At the RPBE//rev-vdW-DF2 level, RuCl4(a) → RuCl3(a) + Cl(a) on the Ru(0001) surface with a preadsorbed zinc density of 15.7 atoms/nm² (A = 1.02 nm²) shows an activation barrier relative to the adsorbed reactant of 0.51 eV, an E_TS − E(gas-phase reactant) of -1.37 eV and a transition-state destabilization relative to the clean surface, both energies referenced to the gas (positive = less stable) of 2.26 eV. At the PBEsol ΔSCF on r2SCAN+rVV10 geometries level, an I atom (bonded to 3 Ir of the surface) of reacted TiI4 (split into I3Ti (on Ir and O) and I (on Ir)) on Ir(111), with a quarter layer of O in fcc hollows (2×2) (coverage 0.98 per nm²) (remark: not checked against measurements; other products may be lower) shows a core-level I 3d5/2 binding-energy shift (relative to I bonded to Ti in gaseous titanium tetraiodide, after adding the adsorbate-free surface's work function) of -0.64 eV. According to r2SCAN, a pair made of fluorine on the oxygen site and hydrogen in an interstitial position in alpha-SnO [P4/nmm] (charge +2, C1 symmetry, local vibrational mode: the 3rd highest of 3, a bend or wag of H across its bond to O) has a harmonic vibrational frequency of 804 cm-1, an ω_harm (72-site cell, 1 k-point) of 816 cm-1, a harmonic frequency with the defect's H replaced by D of 589 cm-1 and an ω_harm (¹⁶O→¹⁸O, one O at 0.98 Å from defect H) of 802 cm-1. At the optB88-vdW//rev-vdW-DF2 level, the reaction Al(C2H5)I2* → Al(C2H5)I* + I* on Al/Cu-terminated η2-CuAl(001) (axes b < c < a) (remark: the same calculation in rev-vdW-DF2 missed its lab check) shows an activation barrier relative to the adsorbed reactant of 0.24 eV and an E_TS − E(gas-phase reactant) of -2.18 eV. According to HSE06 ΔSCF on r2SCAN+rVV10 geometries, a Cl atom (in ClTi; bonded to Ti) of the adsorbed product of the step O-H* + (O)2TiCl2* → (O)3TiCl* + HCl (earlier: TiCl4 binds at O-H and loses Cl as HCl, then the grafted group loses Cl as HCl to another O-H) on hydroxylated α-Al2O3(0001) termination with 15.3 μ-OH/nm² (coverage 0.73 × 10¹⁴ cm⁻²) (remark: its lab check passed, but had no case like this; the product may have lower forms) has a Cl 2p3/2 BE (vs. E_vac of the adsorbate-free surface, one-point calibration to experiment) of 203.00 eV. At the HSE06 level, a C vacancy near the interface of nitridated SiO2 with the polar faces of 4H-SiC (5.8 Å into the 4H-SiC from interface 2, the C face, (000-1), of 4H-SiC against nitrided SiO2, at a site bonded to 4 Si) (remark: one site in one model; this method missed its lab check) shows a vertical charge transition level (charge +1 to 0) above the valence-band maximum of 4H-SiC of 2.32 eV, a relaxation energy after the vertical transition from charge +1 to 0 of 0.68 eV, a vertical charge transition level (charge 0 to +1) above the valence-band maximum of 4H-SiC of 0.93 eV, a relaxation energy after the vertical transition from charge 0 to +1 of 0.72 eV and a configuration coordinate displacement ΔQ for the +1/0 transition of 2.2 amu^½ Å. At the binary-encounter-Bethe (BEB) theory on Hartree-Fock orbitals with an ωB97M-V threshold level, gaseous GeH2Et2 (name: diethylgermane) (remark: this method missed its lab check) shows a maximum of the total ionization cross section σ_ion(E) for electron collisions of 15.2 Å². At the HSE06-D3(BJ)//r2SCAN+rVV10 level, a neutral S atom on As's site in bare GaAs(111)A(2×2) slab (surface supercell of 1.66 nm²) (remark: r2SCAN+rVV10 missed its lab check; includes a rearrangement of the surface; may include the trapping of the dopant's carrier) shows a segregation energy L6 → L2 (4-fold), negative = favourable of -0.19 eV. At the r2SCAN level, N on O's site near the interface of amorphous Al2O3 on amorphous InGa3Zn2O8 (2.5 Å into the amorphous InGa3Zn2O8 from interface 1, at a site bonded to 2 Ga + 2 Zn) (remark: one site in one model; a metastable level in HSE06; the glass itself may hold the carrier; the same calculation in HSE06 missed its lab check) shows a (0/-1) charge transition level above the a-InGa3Zn2O8 VBM of 0.79 eV. At the LC-ωPBE level, a germanium dangling bond back-bonded to three germanium atoms near the interface of GeO2 with Ge(001) (1.5 Å into the Ge from interface 2, total charge 0, reaction: Ge• + HF → Ge-F + H) (remark: one path at one site in one model; the released atom ends up bonded, not free; not checked against measurements) shows an initial-state energy relative to the isolated neutral dangling bond and gas-phase HF of -0.17 eV, a transition-state energy relative to the isolated neutral dangling bond and gas-phase HF of 1.76 eV and a ΔE_FS vs. DB⁰ + HF(g) of 0.88 eV. According to rev-vdW-DF2//r2SCAN+rVV10, the reaction Si-H* + Pt(acac)2 → Si-Pt(acac)* + Hacac (ligand exchange on a hydrogen-ended surface) on Si(100)-(2×1) with a monolayer of hydrogen (one H on every dimerized Si) (simulation cell of area 1.18 nm²) (remark: not checked against measurements) has an adsorption energy E_ads of the reactant (negative = exothermic) of -0.78 eV, a reaction energy after byproduct desorption, relative to the separated reactants of -0.83 eV, an energy of the adsorbed products relative to the separated reactants, prior to desorption of -0.87 eV and an energy cost of releasing the product molecule from the surface into the gas phase of 0.04 eV. According to r2SCAN, a pair made of a boron-on-nitrogen antisite defect and a nitrogen-site vacancy in h-BN [P6_3/mmc] (at the experimental lattice parameters, charge state +1) (remark: such values missed their lab check) has an initial-state N 1s BE shift vs. pristine bulk (one atom, 2.2 Å from defect center) of 1.22 eV, an initial-state N 1s BE shift vs. pristine bulk (one atom, 2.3 Å from defect center) of 1.52 eV, an initial-state N 1s BE shift vs. pristine bulk (one atom, 3.2 Å from defect center) of 1.77 eV, an initial-state N 1s BE shift vs. pristine bulk (one atom, 3.3 Å from defect center) of 0.81 eV, a nitrogen 1s initial-state core-level shift (CLS) in binding energy with respect to the pristine crystal, for the one atom with the lower value among 2 inequivalent types 3.4 Å from the center of the defect of 0.57 eV and a N 1s BE shift vs. defect-free bulk in the initial-state approximation (single atom 3.4 Å from the defect centre, higher-valued of 2 environments at this distance) of 0.72 eV. At the optB88-vdW on rev-vdW-DF2 geometries level, an ordered monolayer of the thiol C18H38S (R-SH → RS* + ½ H2, R = octadecyl) on bare (100) surface of ZrN (3.82 molecules/nm², 2 per cell) (remark: this kind of calculation missed its lab check; such changes were mostly too negative; noisy by about 0.05 eV) shows a ΔΦ of 0.98 eV. According to B3LYP-D4/C-PCM, the third transition state in the aqueous cleavage of the Si-Si bond of SiH3-SiH3 (a cluster model of silicon) by water (4 further explicit waters, in pure water, associative path; at this point: 2 H transfers) has a Si(central)–Si(leaving) bond length of 4.166 Å and a modulus of the imaginary frequency ω_i of 47 cm-1. At the r2SCAN with semicore states level, an O atom (bonded to 3 Ga at 1.88 to 1.97 Å) in amorphous Ga-Zn oxide (Ga:Zn = 1:1) (defect-free, quenched sample 5) (remark: such values missed their lab check; a learned potential made the glass) shows an oxygen-17 quadrupolar coupling C_Q of 5.88 MHz. At the rev-vdW-DF2 level, the SiH2I2* → SiHI2* + H* reaction on tmm-precovered (2.1 tmm/nm²) RuSi(110) of CsCl type with Ru/Si termination (0.97 nm² cell, tmm: trimethylenemethane) (remark: the surface itself rearranges; the layer rearranges into a higher form than its reference, and a lower one may exist; the barrier may be too low, as DFT didn't follow the whole path) shows a TS Si···H distance (bond cleavage) of 2.75 Å, a ν‡ (magnitude of the imaginary frequency, fixed slab) of 181 cm-1, a net adsorbate charge at the transition state from Bader analysis of -0.39 e and a zero-point energy correction to the forward activation energy of -0.04 eV. At the DD-r2SCAN level, a pair made of iron on the gallium site and sulfur on the oxygen site in beta-Ga2O3 [C2/m] (most stable geometry for each charge state) (remark: not checked against measurements) shows a charge-state -1 relaxation volume, Fermi level pinned to the valence band edge of 15.4 Å3 and a relaxation volume in charge state -1 with the Fermi level at the conduction band minimum of 8.3 Å3. At the r2SCAN level, rhenium on the aluminum site in InAl7N8 [Cm] (atomically ordered alloy, substitution at the 4b Wyckoff site, 4 neighbouring N atoms, average site–N distance 1.90 Å) (remark: the spin is unsure) shows an unpaired-electron count n_unp at a net charge of +4 of 0.0, an unpaired-electron count n_unp at a net charge of +3 of 1, an unpaired-electron count n_unp at a net charge of +2 of 2, an unpaired-electron count n_unp at a net charge of +1 of 1, an unpaired-electron count n_unp at a net charge of 0 of 0.0 and an unpaired-electron count n_unp at a net charge of -1 of 5. At the PBEsol ΔSCF on r2SCAN+rVV10 geometries level, a surface Mg atom (bonded to 5 O, and to F of the adsorbate; 0.2 Å above the adsorbate-free surface's top heavy atom; one of 2 alike) beside reacted NF3 (split into FN (on Mg and O) and 2 × F (on Mg)) on clean (100) surface of MgO (coverage 0.71 × 10¹⁴ cm⁻²) (remark: its lab check passed, but had no case like this; other products may be lower) shows a Mg 2p3/2 CLS relative to the substrate component of 0.56 eV. According to RPBE//rev-vdW-DF2, the reaction MoO2(acac)2* → MoO(acac)2* + O* on Mo(110) precovered with 1.1 acac per nm² (1.75 nm² cell, acac: acetylacetonate) (remark: the program warned about an electronic state; the saddle has no imaginary mode on a rigid slab; the search may have missed a lower arrangement of the layer) has an activation barrier relative to the adsorbed reactant of 0.42 eV. According to harmonic transition-state theory on optB88-vdW//rev-vdW-DF2, the reaction Al(CH3CH(CH2)CH3)(N(CH3)2)* → Al(CH3CH(CH2)CH3)* + N(CH3)2* on Al-terminated D023-ZrAl3(110) (remark: the same calculation in rev-vdW-DF2 missed its lab check on barriers) has a log10 of the rate constant of the forward reaction in s⁻¹ at 200 °C of 5.8, a log10 of the rate constant of the forward reaction in s⁻¹ at 300 °C of 7.2, a log10 of the rate constant of the forward reaction in s⁻¹ at 400 °C of 8.1 and a log10 k_b (s⁻¹ per site, unit coverages) at 300 °C of 7.0. According to HSE06 on r2SCAN geometries, a Zn atom (bonded to 4 O; 3.35 Å from the defect) (the lower in coupling of 2 such) at an O vacancy (charge 0; the missing O was bonded to 2 In and 2 Zn; nearest metals In at 1.7 Å, Zn at 1.9 Å, Zn at 2.1 Å, In at 2.9 Å and Zn at 3.2 Å) in amorphous ternary oxide containing indium and zinc in a mole ratio of 1 to 5 (remark: such values missed their lab check; a learned potential made the glass; it may ionize in a larger cell) has a nuclear quadrupole coupling constant C_Q of ⁶⁷Zn of 14.8 MHz. According to r2SCAN, an O atom (bonded to 1 In and 2 Zn; to 2 In and 2 Zn without the defect; 2.69 Å from the defect) at an O vacancy (charge +2; the missing O was bonded to 4 Zn; nearest metals Zn at 2.0 Å, Zn at 2.1 Å, Zn at 2.1 Å, Zn at 2.3 Å and Ga at 3.3 Å) in a-InGaZnO (In:Ga:Zn = 5:1:6) (remark: such values missed their lab check; a learned potential made the glass) has an oxygen-17 quadrupolar coupling C_Q of -5.09 MHz and an EFG asymmetry parameter η of 0.60. At the PBEsol on rescaled r2SCAN geometries level, a freestanding 0.39-nm-thick (111)-oriented thin film of HfN [Fm-3m] (3-layer slab, Hf-terminated on both sides) shows a N(E_F) of 1.02 states/(eV atom).